Simulation summary

Q: What does r²SCAN+rVV10 give for ordered InSb0.75As0.25 [#215]?
A: The calculated SOC-corrected band gap is 0.00 eV.

Task: estimate the r²SCAN+rVV10 shifted to the HSE06 gap result for RhI2Cl [#12].
Answer: calculated E_onset − Eg 0.47 eV, direct-transition absorption onset at α = 10 × 10⁴ cm⁻¹ 2.59 eV, absorption coefficient at 589 nm from direct transitions 0.00 per μm and ideal solar cell efficiency for a 0.5 μm thick absorber with direct absorption only 12.4 %

Task: estimate the r²SCAN+U result for calcite-type vanadium borate.
Answer: bulk modulus B 204 GPa

Q: What does r2SCAN give for MnCu2Zn [#225]?
A: The Re(ε) at 633 nm is -11 and the imaginary part of the relative permittivity at 633 nm is 5.1.

Task: estimate the r2SCAN result for La6CuZn5 [Immm].
Answer: hyperbolic bandwidth 0.00 eV and average imaginary part of the interband relative permittivity (800–2500 nm) 29

Q: What does r2SCAN give for Sc2Ga [P63/mmc]?
A: The d(log moment)/d(log volume) is 0.26 and the bulk modulus under hydrostatic loading is 76.9 GPa.

Task: estimate the r²SCAN+rVV10 result for C8H8N8O7 [#2].
Answer: calculated band gap Eg 2.27 eV

Q: What does r²SCAN+U shifted to the HSE06 gap give for Ag2CrO2(PO4) [#12]?
A: The calculated E_onset − Eg is 0.22 eV, the direct-transition absorption onset at α = 10 × 10⁴ cm⁻¹ is 2.08 eV and the ideal solar cell efficiency for a 0.5 μm thick absorber with direct absorption only is 20.4 %.